DFT results

crystal; symmetry; method; result
RbBaSiO3(OH); P21; r2SCAN shifted to the HSE06 gap; "refractive index in the long-wavelength limit 1.64; electronic dielectric constant 2.68; refractive index n (λ = 589 nm) 1.65; Δn(λ → ∞) 0.010; 589 nm birefringence 0.010; Abbe number 60"
PtSO4 (platinum(II) sulfate); P42/m, tetragonal; DFT-r2SCAN; "E above hull 0.0 meV per atom; cohesive energy per atom 4.32 eV atom⁻¹; theoretical density 5.87 g/cc; SOC-corrected formation energy -0.981 eV atom⁻¹"